Within MACE-MPA-0 (machine-learned potential), WSb2S (C2/m) is found to have a G_Hill of 25.77 GPa, a VRH-averaged elastic modulus E of 62.11 GPa, a Poisson's ratio (Voigt–Reuss–Hill average) of 0.205, a longitudinal wave speed c_L in a polycrystal of 3.032 km s⁻¹, a v_t (polycrystal) of 1.847 km s⁻¹ and a Debye characteristic temperature from elastic data of 207.0 K.

A film with its surfaces parallel to the (101) planes of AgMgSc₄ (about 13 Å thick, with Y for the outermost Sc) was studied in PBEsol+SOC, where its work function Φ equals 3.06 eV.

Within r²SCAN+SOC, a neutral B-on-C antisite (site 2 of 2) in BC₂LaY (I4mm) (25-atom cell) is found to have a DOS near E_F (about ±0.4 eV) of 0.271 states/eV per atom.

Within SevenNet-l3i5 (machine-learned potential), a neutral Sn vacancy in Hf5AgSn3 (P63/mcm) (36-atom cell, from the pure elements) is found to have a formation energy of 2.17 eV.

A Cs-for-Ba substitution in Ba₂IrO₄ (I4/mmm) (25% Cs) was studied in DFT-r2SCAN, where its DOS near E_F (about ±0.4 eV) equals 0.566 states/eV per atom.

A15 SiV₃ was studied in DFT-r2SCAN, where its DOS near E_F (about ±0.4 eV) equals 1.186 states/eV per atom.

Within DFT-HSE06, quadruple perovskite SrFe4Cu3O12 (Im-3) (remark: doubtful) is found to have a largest atomic spin magnetic moment of 3.689 μ_B.

A neutral Pt vacancy (site 1 of 3) in Cu₃Pt₅ (R3̄m) (32-atom cell) was studied in AM05, where its DOS near E_F (about ±0.4 eV) equals 0.818 states/eV per atom.